Simulation summary

compound & symmetry & case & theory & work function φ [eV] \\
\hline
YInBi$_{2}$ & - & (110)-oriented film, thickness of about 9 Å, with substitution of the outermost Y by Lu & DFT-HSE06 & 3.90 \\
Zr4RuAlC2 & P-6m2 & (11-20) surface, 8.1 Å film & DFT-PBEsol & 3.19 \\
RuIrCu & - & (101) film, about 10 Å thick, with Ag for the outermost Cu & HISS & 4.53 \\
(110) tetragonal Ta$_{3}$Nb$_{4}$ surface & I4/mmm & 11.6 Å slab & DFT-PBEsol & 4.71 \\
(10-10) hexagonal BaCu$_{2}$Si surface & P6$_{3}$/mmc & 10.7 Å slab & DFT-HSE06 & 2.73 \\
(0001) trigonal In$_{2}$Te surface & P-3m1 & 22.1 Å slab & DFT-HSE06 & 3.60 \\
(001) orthorhombic TiGe surface & Cmcm & 16.5 Å slab & DFT-r2SCAN & 3.96 \\
(10-10) hexagonal Sc$_{3}$ZnAl$_{3}$Si$_{2}$ surface & P-62m & 17.4 Å slab & HISS & 3.27 \\